Calculated properties

Q: What does r²SCAN+rVV10 give for scandium niobate (space group I-4m2)?
A: The hole eff. mass (directional harmonic avg.) is 1.764 mₑ.

Q: What does LDA give for ordered TaW<sub>0.25</sub>Mo<sub>0.75</sub>N<sub>2</sub> (space group C2/m) (+2.25% equibiaxial strain in (010), other strain components zero)?
A: The calculated band gap is 0.00 eV.

Q: What does GGA-PBE give for CdMnO2 (space group Pmmm)?
A: The formation energy is -1.08 eV/atom.

Task: estimate the r²SCAN result for ordered Hf<sub>0.25</sub>Zr<sub>0.75</sub>O<sub>2</sub> (space group Pmm2) ((100) in-plane biaxial strain of +0.8%).
Answer: atomic volume 11.3 Å3/atom